DFT results

| crystal | case | theory | remark | band position (harmonic approximation) [1/cm] |
|---|---|---|---|---|
| α-cristobalite SiO2(101) with 4.9 single silanols per nm² | band of the bend of OH bonded to Si and Zn (one mode per cell) at the reacting site before the step Zn-O-H* + Hf(NMe2)4 → Zn-O-Hf(NMe2)3* + HNMe2 (earlier: ZnMe2 binds at O-H and loses Me as CH4, then H2O replaces the grafted group's Me with OH, releasing CH4), 1.6 nm² cell | GGA-PBEsol | such values missed their lab check in r2SCAN+rVV10 | 995 |